{"compound": "fcc Cu Σ5(210)[001] STGB (Al on a host site at the boundary)", "system": "coverage of 1 Al per 0.14 nm² of grain boundary, strained in tension perpendicular to the boundary at 0 K without Poisson contraction, 30-site bicrystal supercell with a smallest lateral dimension of 3.6 Å and boundaries separated by 12 Å", "method": "DFT-r2SCAN", "remark": "not checked against measurements; usually a few % past an instability", "theoretical tensile strength (peak normal stress) [GPa]": 19.5}
{"compound": "m-ZrO2", "system": "nearest-neighbor Ge_{Zr}–Hf_{Zr} pair, charge -1, spin 1/2, about C1 symmetry, nucleus: Zr with 7 O at 2.04 to 2.28 Å, 3.65 Å from the atom with the most spin", "method": "DFT-HSE06", "remark": "this charge is never the stable one", "⁹¹Zr quadrupole coupling constant C_Q [MHz]": -21.6, "electric field gradient asymmetry parameter": 0.36, "local spin population from Voronoi analysis [electrons]": 0.011, "atomic s spin population ρ_s (PAW sphere) [electrons]": 0.002, "PAW-sphere p spin population of the atom [electrons]": 0.001, "integrated d spin density inside the atomic PAW sphere [electrons]": 0.009}
{"compound": "cubic Sc2O3", "space_group": "Ia-3", "system": "N on O's site, net spin 0 μB at charge +1 and 1 μB at charge 0", "method": "DFT-HSE06", "remark": "a lower electronic state was found; such values missed their lab check", "E(q = +1, R_eq of q = 0) − E(q = +1, R_eq of q = +1) [eV]": 2.28, "E(q = 0, R_eq of q = +1) − E(q = 0, R_eq of q = 0) [eV]": 3.79}
{"compound": "polar orthorhombic (Pca21) ZrO2 with S on 6.25% of the anion sites", "system": "stress-free, Zr32O60S4 cell, uniform polarization reversal through the tetragonal structure", "method": "HSE06 on r2SCAN+rVV10 geometries", "remark": "the tetragonal structure is distorted", "calculated band gap (at the transition state) [eV]": 3.18}
{"compound": "B-Gd co-doped wurtzite AlN with 8.33% B and 8.33% Gd on the cation sites", "system": "no applied stress, one quasirandom Al40B4Gd4N48 supercell, single-domain homogeneous reversal by way of the h-BN-type structure", "method": "r2SCAN+rVV10", "remark": "this method missed its lab check; real films switch at far lower fields", "intrinsic coercive field from the maximum slope of the switching path, forward [MV/cm]": 31.1, "intrinsic coercive field from max. dE/dP along the path, backward switching [MV/cm]": 33.6}
{"compound": "the aqueous cleavage of the Si-N bond of SiCl(OH)2-NHSiH3 (a cluster model of nitride with leftover Cl) by H2F3⁻", "system": "3 further explicit waters, etchant at 1 mol/L, associative path", "method": "r2SCAN-D4/SMD//B3LYP-D4", "remark": "this method missed its lab check; ωB97M-V's Si-N barriers are far below those from measured etch rates", "effective activation Gibbs energy at 25 °C (maximum rise above the lowest preceding minimum, reactants included) [kJ mol⁻¹]": 29.3, "log₁₀(k_TST/s⁻¹) per bond (25 °C, [etchant] = 1 M)": 7.7}
{"compound": "the sublimation 1/2 Li2(C10H18N3)2(s) → LiC10H18N3(g) (C10H18N3 has SMILES CN(C)Cc1ccc(CN(C)C)[n-]1)", "system": "molecular crystal, space group P21/c, 4 formula units per primitive cell", "method": "r2SCAN-D4//rev-vdW-DF2", "remark": "the same calculation in rev-vdW-DF2 missed its lab check on differences between like compounds", "magnitude of the static lattice energy (vibrations neglected) [kJ mol⁻¹]": 193.5, "approximate solid-to-gas enthalpy change at 298 K (static energy change − 2RT) [kJ mol⁻¹]": 188.6}
{"compound": "the gas-phase oxidative addition Ru(PhEt) + HF → RuH(PhEt)F", "system": "PhEt: ethylbenzene", "method": "PW6B95-D3(BJ) on a saddle from the learned potential OrbMol-v2", "remark": "not checked against measurements; DFT didn't confirm this saddle", "relative electronic energy ΔE of the singlet TS (separated reactants as zero) [kJ mol⁻¹]": 35.7}
{"compound": "otherwise hydrogen-terminated Si(110) surface", "system": "band of the antisymmetric deformation of GeH3 bonded to Si (4 modes per cell) at the reacting site after the step Ge2H6(g) → GeH3* + GeH3* (at two top atoms that face each other across a trough (bare Si and bare Si)), in-plane cell area of 1.3 nm²", "method": "r2SCAN+rVV10", "remark": "the product may have lower forms", "harmonic wavenumber of the lowest mode in the band [cm-1]": 860, "maximum harmonic wavenumber among the band's modes [cm-1]": 895}
{"compound": "Al(iPr-amd)I adsorbed on Al/Cu-terminated η2-CuAl(001) (axes b < c < a)", "system": "iPr-amd: N,N'-diisopropylacetamidinate", "method": "rev-vdW-DF2", "remark": "this method missed its lab check", "reaction energy of formation from solid aluminum and the gases CH4, NH3, HI and H2 [eV]": 2.69}
{"compound": "O vacancy plus added NH near the interface between amorphous HfO2 and the amorphous Al2O3 beneath it", "system": "z = 0.1 Å into amorphous Al2O3, with z = 0 at interface 1", "method": "DFT-HSE06", "remark": "one site in one model; this method missed its lab check", "a_iso (14N, atom with the most spin, q = +1) [MHz]": 28.2}
{"compound": "the reaction Al(CH3)2Cl* → Al(CH3)Cl* + CH3* on Al/Sc-terminated Al3Sc(111) precovered with 16.4 Al per nm²", "system": "1.16 nm² cell", "method": "RPBE//rev-vdW-DF2", "remark": "the saddle has no imaginary mode on a rigid slab; the surface itself rearranges; it binds differently on the clean surface", "E_TS(covered) − E_TS(clean), both relative to the gas phase [eV]": -0.33}
{"compound": "cubic SrTiO3", "space_group": "Pm-3m", "system": "Sc on Sr's site", "method": "DD-RSH-CAM", "remark": "this method missed its lab check on levels", "emission FWHM at 300 K for hole capture in charge state 0 [eV]": 0.72}
{"compound": "bare TiC(100) surface", "system": "ordered monolayer of the thiol C6H6S (R-SH → RS* + ½ H2, R = phenyl), molecules packed at 3.57 per nm², 1 to a cell", "method": "r2SCAN+rVV10 on rev-vdW-DF2 geometries", "remark": "not checked against measurements", "average reaction energy per adsorbate (uncoated surface and gas as reference, negative = favourable) [eV]": -1.14, "work function of the bare surface [eV]": 4.56}
{"compound": "diamond(100)-(2×1), with one H on each dimer atom, after replacing 4.0 H per nm² by Br", "system": "reaction H(surface) + HBr(g) → Br(surface) + H2(g), 1.01 nm² cell", "method": "r2SCAN+rVV10", "remark": "this method missed its lab check on metals", "mean ΔE_rxn from zero up to this coverage [eV]": 0.56, "mean differential reaction energy over the coverage step from 1.0 per nm² to this coverage [eV]": 0.57}
{"compound": "Si0.5Ge0.5(100)-(2×1) slab whose dimer atoms each carry one H", "system": "C atom (in C4H13N2Si; bonded to 3 H and N; one of 4 alike) of the adsorbed product of the step Si-H* + SiH(NMe2)3 → Si-SiH(NMe2)2* + HNMe2, adsorption density 0.82 nm⁻²", "method": "r2SCAN on r2SCAN+rVV10 geometries", "remark": "one random arrangement of the alloy; the product may have lower forms", "ground-state partial charge on C from Bader analysis [e]": 0.41, "QTAIM charge of C in the presence of the core hole, including the hole's charge [e]": -0.72, "ΔN_Bader of the adsorbate (core-hole state minus ground state, overestimates charge transfer)": 0.42}